Calculations on LuOs2 in P63/mmc (r2SCAN structure) with PBEsol + Boltzmann transport with a constant relaxation time (remark: the same calculation in r2SCAN missed its lab check on Hall coefficients for a constant mean free path; a component's sign depends on the scattering that is assumed; so anisotropic that a polycrystal's value can lie far from the mean) yield an ordinary low-field Hall coefficient RH for B ∥ a at 295 K (negative for electrons) of 1.11 ×10⁻¹⁰ m³/C, an initial slope dρ_H/dB of the ordinary Hall resistivity at 295 K for B ∥ c (negative if electron-like) of -1.67 ×10⁻¹⁰ m³/C and an orientation-averaged normal Hall coefficient at 295 K (low field, negative for n-type conduction) of 0.184 ×10⁻¹⁰ m³/C. With HSE06 + Boltzmann transport with a constant relaxation time, we obtain for Mg3FeAl9Si5 in P-62m (r2SCAN structure) (remark: the same calculation in r2SCAN missed its lab check on Hall coefficients for a constant mean free path) an ordinary low-field Hall coefficient RH for B ∥ a at 295 K (negative for electrons) of 2.77 ×10⁻¹⁰ m³/C, an initial slope dρ_H/dB of the ordinary Hall resistivity at 295 K for B ∥ c (negative if electron-like) of -10.4 ×10⁻¹⁰ m³/C and an orientation-averaged normal Hall coefficient at 295 K (low field, negative for n-type conduction) of -1.63 ×10⁻¹⁰ m³/C. With PBEsol + Boltzmann transport with a constant relaxation time, we obtain for ScNi2Ga in Fm-3m (r2SCAN structure) (remark: the same calculation in r2SCAN missed its lab check on Hall coefficients for a constant mean free path) an ordinary Hall coefficient R0 in the weak-field limit at 295 K (negative for electron-like carriers) of 0.737 ×10⁻¹⁰ m³/C. With HSE06 + Boltzmann transport with a constant mean free path, we obtain for Ca₅Ag₃ in I4/mcm (structure optimized with r2SCAN) (remark: the same calculation in r2SCAN missed its lab check) an ordinary low-field Hall coefficient RH for B ∥ a at 295 K (negative for electrons) of -7.69 ×10⁻¹⁰ m³/C, an initial slope dρ_H/dB of the ordinary Hall resistivity at 295 K for B ∥ c (negative if electron-like) of 0.067 ×10⁻¹⁰ m³/C and an orientation-averaged normal Hall coefficient at 295 K (low field, negative for n-type conduction) of -5.10 ×10⁻¹⁰ m³/C. Calculations on AuCu3-type YSn3 in Pm-3m (r2SCAN structure) with r2SCAN + Boltzmann transport with a constant relaxation time (remark: this method missed its lab check on Hall coefficients for a constant mean free path; the mean Hall coefficient's sign depends on the scattering that is assumed) yield an ordinary Hall coefficient R0 in the weak-field limit at 295 K (negative for electron-like carriers) of -0.320 ×10⁻¹⁰ m³/C. Calculations on Ti₅CuSb₃ in P6₃/mcm (structure optimized with r2SCAN) with PBEsol + Boltzmann transport with a constant mean free path (remark: the same calculation in r2SCAN missed its lab check; so anisotropic that a polycrystal's value can lie far from the mean) yield an ordinary low-field Hall coefficient RH for B ∥ a at 295 K (negative for electrons) of 5.43 ×10⁻¹⁰ m³/C, an initial slope dρ_H/dB of the ordinary Hall resistivity at 295 K for B ∥ c (negative if electron-like) of -18.5 ×10⁻¹⁰ m³/C and an orientation-averaged normal Hall coefficient at 295 K (low field, negative for n-type conduction) of -2.56 ×10⁻¹⁰ m³/C. Calculations on BaNi₂P₂ in I4/mmm (structure optimized with r2SCAN) with PBEsol + Boltzmann transport with a constant relaxation time (remark: the same calculation in r2SCAN missed its lab check on Hall coefficients for a constant mean free path; a component's sign depends on the scattering that is assumed; so anisotropic that a polycrystal's value can lie far from the mean) yield an ordinary low-field Hall coefficient RH for B ∥ a at 295 K (negative for electrons) of -0.891 ×10⁻¹⁰ m³/C, an initial slope dρ_H/dB of the ordinary Hall resistivity at 295 K for B ∥ c (negative if electron-like) of -0.005 ×10⁻¹⁰ m³/C and an orientation-averaged normal Hall coefficient at 295 K (low field, negative for n-type conduction) of -0.596 ×10⁻¹⁰ m³/C. With HSE06 + Boltzmann transport with a constant relaxation time, we obtain for ZrCuSiP in P4/nmm (structure optimized with r2SCAN) (remark: the same calculation in r2SCAN missed its lab check on Hall coefficients for a constant mean free path; a component's sign depends on the scattering that is assumed; so anisotropic that a polycrystal's value can lie far from the mean) an ordinary low-field Hall coefficient RH for B ∥ a at 295 K (negative for electrons) of -8.67 ×10⁻¹⁰ m³/C, an initial slope dρ_H/dB of the ordinary Hall resistivity at 295 K for B ∥ c (negative if electron-like) of 3.79 ×10⁻¹⁰ m³/C and an orientation-averaged normal Hall coefficient at 295 K (low field, negative for n-type conduction) of -4.51 ×10⁻¹⁰ m³/C. With HSE06 + Boltzmann transport with a constant mean free path, we obtain for PbNbS2 in P63/mmc (r2SCAN structure) (remark: the same calculation in r2SCAN missed its lab check; so anisotropic that a polycrystal's value can lie far from the mean) an ordinary low-field Hall coefficient RH for B ∥ a at 295 K (negative for electrons) of 11.7 ×10⁻¹⁰ m³/C, an initial slope dρ_H/dB of the ordinary Hall resistivity at 295 K for B ∥ c (negative if electron-like) of 7.40 ×10⁻¹⁰ m³/C and an orientation-averaged normal Hall coefficient at 295 K (low field, negative for n-type conduction) of 10.3 ×10⁻¹⁰ m³/C. Calculations on LuTe₃ in Cmcm (DFT-r2SCAN optimised structure, a0 < c0 < b0) with LAK + Boltzmann transport with a constant relaxation time (remark: the same calculation in r2SCAN missed its lab check on Hall coefficients for a constant mean free path; without dispersion, so weakly bound layers or chains may lie too far apart; so anisotropic that a polycrystal's value can lie far from the mean; numerically unsure, as it hardly conducts in one direction) yield an ordinary low-field Hall coefficient RH for B ∥ a at 295 K (negative for electrons) of -4.59 ×10⁻¹⁰ m³/C, an initial slope dρ_H/dB of the ordinary Hall resistivity for B ∥ b at 295 K (negative if electron-like) of 0.688 ×10⁻¹⁰ m³/C, an initial slope dρ_H/dB of the ordinary Hall resistivity at 295 K for B ∥ c (negative if electron-like) of -8.64 ×10⁻¹⁰ m³/C and an orientation-averaged normal Hall coefficient at 295 K (low field, negative for n-type conduction) of -4.18 ×10⁻¹⁰ m³/C. Calculations on L10 AgSbTe₂ (structure optimized with r2SCAN) with LAK + Boltzmann transport with a constant mean free path (remark: the same calculation in r2SCAN missed its lab check; without dispersion, so weakly bound layers or chains may lie too far apart; the lattice has imaginary phonons at 295 K in one or more functionals; the mean Hall coefficient's sign depends on the scattering that is assumed; may not be converged) yield an ordinary low-field Hall coefficient RH for B ∥ a at 295 K (negative for electrons) of -0.559 ×10⁻¹⁰ m³/C, an initial slope dρ_H/dB of the ordinary Hall resistivity at 295 K for B ∥ c (negative if electron-like) of -0.868 ×10⁻¹⁰ m³/C and an orientation-averaged normal Hall coefficient at 295 K (low field, negative for n-type conduction) of -0.662 ×10⁻¹⁰ m³/C. With LAK + Boltzmann transport with a constant relaxation time, we obtain for Zr₂TlC in P6₃/mmc (structure optimized with r2SCAN) (remark: the same calculation in r2SCAN missed its lab check on Hall coefficients for a constant mean free path; so anisotropic that a polycrystal's value can lie far from the mean) an ordinary low-field Hall coefficient RH for B ∥ a at 295 K (negative for electrons) of 8.66 ×10⁻¹⁰ m³/C, an initial slope dρ_H/dB of the ordinary Hall resistivity at 295 K for B ∥ c (negative if electron-like) of 3.00 ×10⁻¹⁰ m³/C and an orientation-averaged normal Hall coefficient at 295 K (low field, negative for n-type conduction) of 6.77 ×10⁻¹⁰ m³/C. With LAK + Boltzmann transport with a constant mean free path, we obtain for Sr₃Al₂Si₂ in Immm (r2SCAN-relaxed structure, a < b < c) (remark: the same calculation in r2SCAN missed its lab check; a component's sign depends on the scattering that is assumed; so anisotropic that a polycrystal's value can lie far from the mean; numerically unsure, as it hardly conducts in one direction) an ordinary low-field Hall coefficient RH for B ∥ a at 295 K (negative for electrons) of -0.842 ×10⁻¹⁰ m³/C, an initial slope dρ_H/dB of the ordinary Hall resistivity for B ∥ b at 295 K (negative if electron-like) of 0.795 ×10⁻¹⁰ m³/C, an initial slope dρ_H/dB of the ordinary Hall resistivity at 295 K for B ∥ c (negative if electron-like) of 3.14 ×10⁻¹⁰ m³/C and an orientation-averaged normal Hall coefficient at 295 K (low field, negative for n-type conduction) of 1.03 ×10⁻¹⁰ m³/C. Calculations on ScFeB4 in Pbam (r2SCAN structure, axes c < a < b) with r2SCAN + Boltzmann transport with a constant relaxation time (remark: this method missed its lab check on Hall coefficients for a constant mean free path; a component's sign depends on the scattering that is assumed) yield an ordinary low-field Hall coefficient RH for B ∥ a at 295 K (negative for electrons) of -2.30 ×10⁻¹⁰ m³/C, an initial slope dρ_H/dB of the ordinary Hall resistivity for B ∥ b at 295 K (negative if electron-like) of 0.474 ×10⁻¹⁰ m³/C, an initial slope dρ_H/dB of the ordinary Hall resistivity at 295 K for B ∥ c (negative if electron-like) of -11.0 ×10⁻¹⁰ m³/C and an orientation-averaged normal Hall coefficient at 295 K (low field, negative for n-type conduction) of -4.26 ×10⁻¹⁰ m³/C. With HSE06 + Boltzmann transport with a constant relaxation time, we obtain for C15 LuRh2 in Fd-3m (r2SCAN structure) (remark: the same calculation in r2SCAN missed its lab check on Hall coefficients for a constant mean free path) an ordinary Hall coefficient R0 in the weak-field limit at 295 K (negative for electron-like carriers) of -0.893 ×10⁻¹⁰ m³/C. Calculations on C15 Laves phase BaPd₂ (structure optimized with r2SCAN) with LAK + Boltzmann transport with a constant mean free path (remark: the same calculation in r2SCAN missed its lab check; the mean Hall coefficient's sign depends on the scattering that is assumed) yield an ordinary Hall coefficient R0 in the weak-field limit at 295 K (negative for electron-like carriers) of -28.4 ×10⁻¹⁰ m³/C. With r2SCAN + SOC + Boltzmann transport with a constant mean free path, we obtain for Li2CdGe in Fm-3m (r2SCAN structure) (remark: the same calculation in r2SCAN missed its lab check; the lattice has imaginary phonons at 295 K in one or more functionals; the mean Hall coefficient's sign depends on the scattering that is assumed) an ordinary Hall coefficient R0 in the weak-field limit at 295 K (negative for electron-like carriers) of 0.520 ×10⁻¹⁰ m³/C. Calculations on Rh with r2SCAN + Boltzmann transport with electron-phonon scattering (remark: this method missed its lab check on Hall coefficients for a constant mean free path) yield an ordinary Hall coefficient R0 in the weak-field limit at 295 K (negative for electron-like carriers) of 0.771 ×10⁻¹⁰ m³/C and a phonon-limited μH(295 K) of 17 cm² V⁻¹ s⁻¹. With LAK + Boltzmann transport with a constant mean free path, we obtain for La₂Au in Pnma (geometry optimized at the r²SCAN level, axis convention b < a < c) (remark: the same calculation in r2SCAN missed its lab check; a component's sign depends on the scattering that is assumed; so anisotropic that a polycrystal's value can lie far from the mean) an ordinary low-field Hall coefficient RH for B ∥ a at 295 K (negative for electrons) of 0.954 ×10⁻¹⁰ m³/C, an initial slope dρ_H/dB of the ordinary Hall resistivity for B ∥ b at 295 K (negative if electron-like) of 6.61 ×10⁻¹⁰ m³/C, an initial slope dρ_H/dB of the ordinary Hall resistivity at 295 K for B ∥ c (negative if electron-like) of -0.377 ×10⁻¹⁰ m³/C and an orientation-averaged normal Hall coefficient at 295 K (low field, negative for n-type conduction) of 2.40 ×10⁻¹⁰ m³/C. With LAK + Boltzmann transport with a constant mean free path, we obtain for LaSn in Cmcm (relaxed using the r2SCAN functional, c the shortest axis and b the longest) (remark: the same calculation in r2SCAN missed its lab check; so anisotropic that a polycrystal's value can lie far from the mean) an ordinary low-field Hall coefficient RH for B ∥ a at 295 K (negative for electrons) of 0.972 ×10⁻¹⁰ m³/C, an initial slope dρ_H/dB of the ordinary Hall resistivity for B ∥ b at 295 K (negative if electron-like) of 4.77 ×10⁻¹⁰ m³/C, an initial slope dρ_H/dB of the ordinary Hall resistivity at 295 K for B ∥ c (negative if electron-like) of 5.24 ×10⁻¹⁰ m³/C and an orientation-averaged normal Hall coefficient at 295 K (low field, negative for n-type conduction) of 3.66 ×10⁻¹⁰ m³/C. Calculations on Mo₂RuB₂ in Pnnm (relaxed using the r2SCAN functional, c the shortest axis and b the longest) with r2SCAN + Boltzmann transport with a constant relaxation time (remark: this method missed its lab check on Hall coefficients for a constant mean free path; the mean Hall coefficient's sign depends on the scattering that is assumed; so anisotropic that a polycrystal's value can lie far from the mean) yield an ordinary low-field Hall coefficient RH for B ∥ a at 295 K (negative for electrons) of -2.56 ×10⁻¹⁰ m³/C, an initial slope dρ_H/dB of the ordinary Hall resistivity for B ∥ b at 295 K (negative if electron-like) of 0.698 ×10⁻¹⁰ m³/C, an initial slope dρ_H/dB of the ordinary Hall resistivity at 295 K for B ∥ c (negative if electron-like) of 0.476 ×10⁻¹⁰ m³/C and an orientation-averaged normal Hall coefficient at 295 K (low field, negative for n-type conduction) of -0.464 ×10⁻¹⁰ m³/C. With r2SCAN + SOC + Boltzmann transport with a constant mean free path, we obtain for CaAgBi in P63/mmc (r2SCAN structure) (remark: the same calculation in r2SCAN missed its lab check; without dispersion, so weakly bound layers or chains may lie too far apart; its Fermi surface is small, so slight doping could change this greatly; the mean Hall coefficient's sign depends on the scattering that is assumed; so anisotropic that a polycrystal's value can lie far from the mean) an ordinary low-field Hall coefficient RH for B ∥ a at 295 K (negative for electrons) of -154 ×10⁻¹⁰ m³/C, an initial slope dρ_H/dB of the ordinary Hall resistivity at 295 K for B ∥ c (negative if electron-like) of -74.3 ×10⁻¹⁰ m³/C and an orientation-averaged normal Hall coefficient at 295 K (low field, negative for n-type conduction) of -127 ×10⁻¹⁰ m³/C. Calculations on Pd₁₅P₂ in R3̄ (structure optimized with r2SCAN) with r2SCAN + Boltzmann transport with a constant mean free path (remark: this method missed its lab check; the mean Hall coefficient's sign depends on the scattering that is assumed; the bands' parts of the mean Hall coefficient nearly cancel, so unequal scattering could change even its sign) yield an ordinary low-field Hall coefficient RH for B ∥ a at 295 K (negative for electrons) of 0.955 ×10⁻¹⁰ m³/C, an initial slope dρ_H/dB of the ordinary Hall resistivity at 295 K for B ∥ c (negative if electron-like) of -1.51 ×10⁻¹⁰ m³/C and an orientation-averaged normal Hall coefficient at 295 K (low field, negative for n-type conduction) of 0.132 ×10⁻¹⁰ m³/C. With RPBE + Boltzmann transport with electron-phonon scattering, we obtain for alpha-Ti (remark: the same calculation in r2SCAN missed its lab check on Hall coefficients for a constant mean free path; the lattice has imaginary phonons at 295 K in one or more functionals) an ordinary low-field Hall coefficient RH for B ∥ a at 295 K (negative for electrons) of -1.06 ×10⁻¹⁰ m³/C, an initial slope dρ_H/dB of the ordinary Hall resistivity at 295 K for B ∥ c (negative if electron-like) of 1.45 ×10⁻¹⁰ m³/C, an orientation-averaged normal Hall coefficient at 295 K (low field, negative for n-type conduction) of -0.225 ×10⁻¹⁰ m³/C and a phonon-limited μH at 295 K (from directional averages) of 0.50 cm² V⁻¹ s⁻¹. With r2SCAN + Boltzmann transport with a constant relaxation time, we obtain for Lu₅Ir₂ in C2/c (crystal structure from r²SCAN, cell edges b, c, a in order of increasing length) (remark: this method missed its lab check on Hall coefficients for a constant mean free path) an orientation-averaged normal Hall coefficient at 295 K (low field, negative for n-type conduction) of -6.02 ×10⁻¹⁰ m³/C. Calculations on Pt₂CuAl in P4/mmm with PBEsol + Boltzmann transport with electron-phonon scattering (remark: the same calculation in r2SCAN missed its lab check on Hall coefficients for a constant mean free path) yield an ordinary low-field Hall coefficient RH for B ∥ a at 295 K (negative for electrons) of 3.77 ×10⁻¹⁰ m³/C, an initial slope dρ_H/dB of the ordinary Hall resistivity at 295 K for B ∥ c (negative if electron-like) of 11.7 ×10⁻¹⁰ m³/C, an orientation-averaged normal Hall coefficient at 295 K (low field, negative for n-type conduction) of 6.42 ×10⁻¹⁰ m³/C and a phonon-limited μH at 295 K (from directional averages) of 57 cm² V⁻¹ s⁻¹. Calculations on W5Si3 in I4/mcm (r2SCAN structure) with r2SCAN + SOC + Boltzmann transport with a constant relaxation time (remark: the same calculation in r2SCAN missed its lab check on Hall coefficients for a constant mean free path; a component's sign depends on the scattering that is assumed) yield an ordinary low-field Hall coefficient RH for B ∥ a at 295 K (negative for electrons) of -3.07 ×10⁻¹⁰ m³/C, an initial slope dρ_H/dB of the ordinary Hall resistivity at 295 K for B ∥ c (negative if electron-like) of 1.59 ×10⁻¹⁰ m³/C and an orientation-averaged normal Hall coefficient at 295 K (low field, negative for n-type conduction) of -1.51 ×10⁻¹⁰ m³/C. With r2SCAN + Boltzmann transport with a constant mean free path, we obtain for Ca₂Pd₂Ag in Immm (r2SCAN-relaxed structure, a < b < c) (remark: this method missed its lab check) an ordinary low-field Hall coefficient RH for B ∥ a at 295 K (negative for electrons) of -2.95 ×10⁻¹⁰ m³/C, an initial slope dρ_H/dB of the ordinary Hall resistivity for B ∥ b at 295 K (negative if electron-like) of -4.61 ×10⁻¹⁰ m³/C, an initial slope dρ_H/dB of the ordinary Hall resistivity at 295 K for B ∥ c (negative if electron-like) of -1.98 ×10⁻¹⁰ m³/C and an orientation-averaged normal Hall coefficient at 295 K (low field, negative for n-type conduction) of -3.18 ×10⁻¹⁰ m³/C. With HSE06 + Boltzmann transport with a constant mean free path, we obtain for full-Heusler LiIrGa₂ (structure optimized with r2SCAN) (remark: the same calculation in r2SCAN missed its lab check) an ordinary Hall coefficient R0 in the weak-field limit at 295 K (negative for electron-like carriers) of 0.578 ×10⁻¹⁰ m³/C. Calculations on LaPdPb in P-62m (r2SCAN structure) with r2SCAN + Boltzmann transport with a constant mean free path (remark: this method missed its lab check; the bands' parts of the mean Hall coefficient nearly cancel, so unequal scattering could change even its sign; so anisotropic that a polycrystal's value can lie far from the mean) yield an ordinary low-field Hall coefficient RH for B ∥ a at 295 K (negative for electrons) of 4.32 ×10⁻¹⁰ m³/C, an initial slope dρ_H/dB of the ordinary Hall resistivity at 295 K for B ∥ c (negative if electron-like) of -24.6 ×10⁻¹⁰ m³/C and an orientation-averaged normal Hall coefficient at 295 K (low field, negative for n-type conduction) of -5.33 ×10⁻¹⁰ m³/C. Calculations on rutile IrO₂ (structure optimized with r2SCAN) with PBEsol + Boltzmann transport with a constant relaxation time (remark: the same calculation in r2SCAN missed its lab check on Hall coefficients for a constant mean free path) yield an ordinary low-field Hall coefficient RH for B ∥ a at 295 K (negative for electrons) of 2.49 ×10⁻¹⁰ m³/C, an initial slope dρ_H/dB of the ordinary Hall resistivity at 295 K for B ∥ c (negative if electron-like) of -1.11 ×10⁻¹⁰ m³/C and an orientation-averaged normal Hall coefficient at 295 K (low field, negative for n-type conduction) of 1.29 ×10⁻¹⁰ m³/C. With r2SCAN + SOC + Boltzmann transport with a constant relaxation time, we obtain for filled skutterudite SrRu₄Sb₁₂ (structure optimized with r2SCAN) (remark: the same calculation in r2SCAN missed its lab check on Hall coefficients for a constant mean free path; may not be converged) an ordinary Hall coefficient R0 in the weak-field limit at 295 K (negative for electron-like carriers) of -10.1 ×10⁻¹⁰ m³/C.